Computed values

Formula	Symmetry	Case	observed	Method	Remark	Result
HgTl2SnI4	C2/m	(010) face, 9.3 Å slab	-	hybrid DFT (HSE06)	-	electron affinity χ 3.1 eV
FeCoSi	Pnma	(010) face, 5.6 Å slab	-	DFT (LDA)	-	DOS within ~0.2 eV of EF 0.968 states/eV per atom; spin polarisation near the Fermi level -36.35 %; maximum atom-resolved spin moment 2.347 μ_B
SnO2	Fd-3m	(001) surface, 8.9 Å film	SnO2 (P42/mnm): electron affinity = 4.45 eV	HSE06@PBE	-	electron affinity χ 4.9 eV
AlB2AsPSb	Cm	-	-	DFT (LDA)	doubtful: it includes the strain energy of another functional's geometry	mixing enthalpy with respect to P3m1 AlB2P2Sb and P3m1 AlB2As2Sb 0.464 meV/atom
NaSr3RuO6	R-3c	neutral Na vacancy (V_{Na}), 44-atom supercell	-	DFT (r2SCAN)	not the ground state	average outward displacement of the defect's nearest neighbors 0.048 Å; maximum host-atom displacement Δr_max 0.076 Å
KCd2F5	Immm	(100) face, 8.7 Å slab	-	hybrid DFT (HSE06)	-	calculated Eg 5.2 eV
ordered Sn0.2Ge0.8Te	Cm	Te-site Bi (Bi_{Te}) (site 5 of 5), 1 out of 15	-	DFT (PBEsol)	-	a-axis lattice constant 7.522 Å; b-axis lattice constant 4.195 Å; c lattice constant 17.31 Å; avg. dopant–NN distance (6 neighbors) 2.957 Å; ΔV/V (per-atom volumes) -0.259 %
indium gallium zinc oxide	R3m	Ga-site Be (Be_{Ga}), 1 out of 4	-	r2SCAN+D3(BJ)	-	net spin magnetic moment per cell 1 μ_B; maximum atom-resolved spin moment 0.683 μ_B
Nb2Rh2InSb	I-42d	-	-	sX-LDA	-	calculated Eg 0.6 eV
RuPt4Cu2Al	P4/mmm	neutral Cu vacancy (next to 8 Pt and 4 Ru), 32-atom cell, from the pure elements	-	r2SCAN+D3(BJ)	-	formation enthalpy 1.6 eV
MgAgLa4HgSn	Pmmm	-	-	DFT (r2SCAN)	-	formation energy from the elements -0.4 eV atom⁻¹
Mg8LaZn4	C2/m	Mg-site Li (Li_{Mg}) (12-fold site), 1 out of 16	-	DFT (r2SCAN)	-	a-axis lattice constant 11.19 Å; b-axis lattice constant 9.798 Å; c lattice constant 5.446 Å; avg. dopant–NN distance (12 neighbors) 3.011 Å; ΔV/V (per-atom volumes) -0.793 %
scheelite-type barium molybdate(VI)	I4_1/a	(001) face, 9.5 Å slab	bulk BaMoO4 (scheelite, I41/a): optical gap = 4.3 eV (powder, solid-state synthesis at 900 C, crystallite size 154 nm, UV-Vis absorption)	HISS	-	calculated smallest valence-to-conduction band gap at the same k-point 6.362 eV
YPd5Si	P4/mmm	neutral Si-on-Pd antisite (Si_{Pd}) (11-fold site), 28-atom supercell	-	optB88-vdW	-	DOS within ~0.4 eV of EF 0.301 states/eV per atom
Rb2AgBr3Cl	Amm2	-	-	MS-PBEl	-	DOS within ~0.4 eV of EF 0.347 states/eV per atom
LaRhPd2Al4	R-3m	neutral Al-on-Rh antisite (Al_{Rh}), 32-atom supercell	-	DFT (PBEsol)	-	DOS within ~0.4 eV of EF 0.469 states/eV per atom
Hf3RuCu2	P4/mmm	(110) face, 9.1 Å slab	-	DFT (PBEsol)	-	work function 4.2 eV
Cs2PbSbH	P2_1/m	Sb-site Sn (Sn_{Sb}), 1 out of 8	-	hybrid DFT (HSE06)	-	a-axis lattice constant 7.654 Å; b-axis lattice constant 4.690 Å; c lattice constant 11.61 Å; avg. dopant–NN distance (2 neighbors) 3.049 Å; ΔV/V (per-atom volumes) 0.508 %
PbSnTe2	R3m	(11-20) face, 6.6 Å slab	-	DFT (r2SCAN)	-	γ_surf 0.3 J m⁻²
YAu2In	-	(110) film, thickness of about 7 Å, with substitution of the outermost Au by Ag	-	DFT (PBEsol)	-	work function 3.9 eV
Ba2PtNi	R3m	-	-	DFT (LDA)	doubtful: the smearing may have much effect on the result	magnetic moment 0.0 μB/atom
PdCu4Ni2	P-1	-	-	DFT (LDA)	-	DOS within ~0.4 eV of EF 0.924 states/eV per atom
RuFeSi	Cmcm	(100) surface, 7.6 Å film	-	DFT (LDA)	-	DOS within ~0.2 eV of EF 1.072 states/eV per atom; spin polarisation near the Fermi level -26.89 %; maximum atom-resolved spin moment 2.200 μ_B
wurtzite CdTe	P63mc	Sn substituting for Te, 1 in 18	-	r2SCAN+rVV10	-	calculated occupied-unoccupied gap 0.168 eV
Li2ThTl2S4	C2/m	Cl substituting for S (next to 1 Li), 1 in 16	-	DFT (r2SCAN)	-	substitution energy E_sub 0.6 eV
CsCl-type RuSi	Pm-3m	-	-	hybrid DFT (HSE06)	-	DOS within ~0.4 eV of EF 0.116 states/eV per atom
Mn4Co4Si3Ge	Pm	-	-	DFT (r2SCAN)	-	spin polarisation near the Fermi level -2.53 %; maximum atom-resolved spin moment 3.497 μ_B; mixing enthalpy with respect to Pnma MnCoSi and Pnma MnCoGe 1.138 meV/atom
VCo5	Cmmm	(100) face, 8.7 Å slab	-	DFT (LDA)	doubtful	work function 5.0 eV
ScNi2Pt2Au	Imm2	-	-	DFT (LDA)	-	calculated Eg 0.0 eV
Hf2Pt3	I4/mmm	(001) face, 14.6 Å slab	-	DFT (r2SCAN)	-	mean nearest-neighbour (NN) spacing 2.764 Å; slab thickness between the outermost nuclei 13.07 Å; minimum nearest-neighbour distance 2.731 Å
V5Al	Cmmm	-	-	DFT (LDA)	-	DOS within ~0.2 eV of EF 1.022 states/eV per atom
ordered Mg0.8Zn0.2Ag	-	(110) film, thickness: approx. 9 Å	-	MVS	-	work function 4.1 eV